Sb(OH)₂–OSb(OH)₂ molecule in water, prior to attack on the bond marked by the dash by ωB97M-V/SMD//B3LYP-D4 -> WBI(Sb–O_leaving) 0.71, intrinsic atomic orbital (IAO) charge on the Sb center 1.59 e, IAO charge on the leaving O -1.02 e, HOMO energy level (E_HOMO) -9.586 eV, E_LUMO (possibly a diffuse state) 0.542 eV
the first intermediate in the aqueous cleavage of the Sb-O bond of Sb(OH)2-OSb(OH)2 (a cluster model of the native oxide of a III-V compound of Sb) by HF, 3 further explicit waters, etchant at 1 mol/L, associative path; at this point: adduct by ωB97M-V/SMD//B3LYP-D4 -> WBI(Sb–O_leaving) 0.53, intrinsic atomic orbital (IAO) charge on the Sb center 1.61 e, IAO charge on the leaving O -1.01 e, Wiberg bond order of the new Sb–F bond 0.32
third transition state in the aqueous cleavage of the Sb-O bond of Sb(OH)2-OSb(OH)2 (a cluster model of the native oxide of a III-V compound of Sb) by acid hydrolysis with H3O⁺, 3 further explicit waters, etchant at 1 mol/L, associative path; at this point: H transfer by ωB97M-V/SMD//B3LYP-D4 -> WBI(Sb–O_leaving) 0.19, intrinsic atomic orbital (IAO) charge on the Sb center 1.64 e, IAO charge on the leaving O -0.87 e